First-principles data

Sb2SeTe2 in P2/m
functional: r2SCAN+D3(BJ)-ATM+SOC
remark: doubtful: it includes the strain energy of another functional's geometry
E_f: -0.1 eV per atom